Calculated properties

A hafnium monovacancy complexed with interstitial hydrogen (V_Hf–Hᵢ) in hafnon (HfSiO₄) (charge state 0, total spin 1/2, approximate point group C1) was studied in r²SCAN on HSE06 geometries (remark: this charge is never the stable one), where its N↑ − N↓ summed over all H atoms equals 0.00 electrons, its N↑ − N↓ summed over all Hf atoms equals -0.01 electrons, its N↑ − N↓ summed over all O atoms equals 1.02 electrons and its N↑ − N↓ summed over all Si atoms equals -0.01 electrons.
Within PBEsol on HSE06 geometries, titanium substituting for silicon complexed with interstitial hydrogen (Ti_Si–Hᵢ) in β-Si₃N₄ in P6₃/m (spin-1/2 center with charge -2, near-Cs symmetry) is found to have a N↑ − N↓ summed over all H atoms of 0.01 electrons, a N↑ − N↓ summed over all N atoms of 0.16 electrons, a N↑ − N↓ summed over all Si atoms of 0.10 electrons and a N↑ − N↓ summed over all Ti atoms of 0.72 electrons.
Interstitial H next to interstitial O in HfO2 in Pca21 (charge 0, spin 1/2, about C1 symmetry) was studied in DD-PBE0 on HSE06 geometries (remark: this charge is never the stable one; the electron may be partly the host's own), where its N↑ − N↓ summed over all H atoms equals 0.00 electrons, its N↑ − N↓ summed over all Hf atoms equals -0.02 electrons and its N↑ − N↓ summed over all O atoms equals 1.02 electrons.
Within DD-PBE0 on HSE06 geometries, P on Si's site next to interstitial H in α-quartz SiO2 in P3221 (charge -1, spin 1/2, about C1 symmetry) (remark: this charge is never the stable one) is found to have a N↑ − N↓ summed over all H atoms of 0.13 electrons, a N↑ − N↓ summed over all O atoms of 0.33 electrons, a N↑ − N↓ summed over all P atoms of 0.52 electrons and a N↑ − N↓ summed over all Si atoms of 0.02 electrons.
Within PBEsol on HSE06 geometries, interstitial hydrogen (Hᵢ) in rutile TiO₂ (charge state 0, total spin 1/2, approximate point group C1) is found to have a N↑ − N↓ summed over all H atoms of 0.00 electrons, a N↑ − N↓ summed over all O atoms of 0.03 electrons and a N↑ − N↓ summed over all Ti atoms of 0.97 electrons.
Interstitial hydrogen (Hᵢ) in monoclinic ZrO₂ (charge state 0, total spin 1/2, approximate point group C1) was studied in r²SCAN on HSE06 geometries (remark: this charge is never the stable one), where its N↑ − N↓ summed over all H atoms equals 0.01 electrons, its N↑ − N↓ summed over all O atoms equals 0.30 electrons and its N↑ − N↓ summed over all Zr atoms equals 0.69 electrons.
Interstitial hydrogen (Hᵢ) in cubic Y₂O₃ in Ia3̄ (charge state 0, total spin 1/2, approximate point group C3) was studied in PBEsol on HSE06 geometries (remark: this charge is never the stable one), where its N↑ − N↓ summed over all H atoms equals 0.52 electrons, its N↑ − N↓ summed over all O atoms equals 0.46 electrons and its N↑ − N↓ summed over all Y atoms equals 0.02 electrons.
Within DD-PBE0 on HSE06 geometries, interstitial hydrogen complexed with an oxygen self-interstitial (Hᵢ–Oᵢ) in A-type La₂O₃ (spin-1/2 center with charge 0, near-Cs symmetry) (remark: this charge is never the stable one) is found to have a N↑ − N↓ summed over all H atoms of 0.01 electrons, a N↑ − N↓ summed over all La atoms of 0.02 electrons and a N↑ − N↓ summed over all O atoms of 0.97 electrons.
Within HSE06, a lattice vacancy complexed with interstitial hydrogen (V_Si–Hᵢ) in diamond cubic Si in Fd3̄m (charge q = -1, electron spin 1, symmetry ≈ C_3v) (remark: the ground state is unsure) is found to have a N↑ − N↓ summed over all H atoms of 0.09 electrons and a N↑ − N↓ summed over all Si atoms of 1.91 electrons.
Within DD-PBE0 on HSE06 geometries, a silicon monovacancy complexed with interstitial hydrogen (V_Si–Hᵢ) in Si₂N₂O in Cmc2₁ (charge state -2, total spin 1/2, approximate point group C1) is found to have a N↑ − N↓ summed over all H atoms of 0.00 electrons, a N↑ − N↓ summed over all N atoms of 0.96 electrons, a N↑ − N↓ summed over all O atoms of 0.01 electrons and a N↑ − N↓ summed over all Si atoms of 0.03 electrons.
Zn on In's site next to interstitial H in bixbyite In2O3 in Ia-3 (charge +1, spin 1/2, on the In site with 6 O at a mean 2.19 Å, about C1 symmetry) was studied in PBEsol on HSE06 geometries, where its N↑ − N↓ summed over all H atoms equals 0.00 electrons, its N↑ − N↓ summed over all In atoms equals -0.02 electrons, its N↑ − N↓ summed over all O atoms equals 1.00 electrons and its N↑ − N↓ summed over all Zn atoms equals 0.02 electrons.
A magnesium monovacancy complexed with interstitial hydrogen (V_Mg–Hᵢ) in MgO in Fm3̄m (defect charge +1, total spin 1, approximate point group Cs) was studied in HSE06 (remark: HSE06, which gave the structure, may spread the hole too far), where its N↑ − N↓ summed over all H atoms equals 0.00 electrons, its N↑ − N↓ summed over all Mg atoms equals -0.04 electrons and its N↑ − N↓ summed over all O atoms equals 2.04 electrons.
Interstitial H in HfZrO4 in Pc (polar orthorhombic phase, Hf and Zr in alternate (001) planes, charge 0, spin 1/2, about C1 symmetry) was studied in HSE06 (remark: this charge is never the stable one), where its N↑ − N↓ summed over all H atoms equals 0.21 electrons, its N↑ − N↓ summed over all Hf atoms equals 0.09 electrons, its N↑ − N↓ summed over all O atoms equals 0.27 electrons and its N↑ − N↓ summed over all Zr atoms equals 0.43 electrons.